crystal  system  method  remark  shortest Ti-N bond distance [angstrom]  largest bonded Ti–N distance [angstrom]  surface–adsorbate Ti–Cl bond length [angstrom]
clean (100) surface of TiN  surface Ti atom (bonded to 5 N, and to Cl of the adsorbate; 0.1 Å below the adsorbate-free surface's top heavy atom; one of 3 alike) beside reacted PCl3 (split into Cl2P (on Ti) and Cl (on Ti)), coverage 0.86 per nm²  r2SCAN+rVV10  other products may be lower  2.05  2.12  2.67